Simulation summary

Sc$_3$Sn (space group Pm$\bar{3}$m), on the lattice of Ti3Sn | r2SCAN meta-GGA | computed band gap: 0.00 eV
TiNb6Pb (space group Amm2) | HSE06 hybrid DFT | computed band gap: 0.00 eV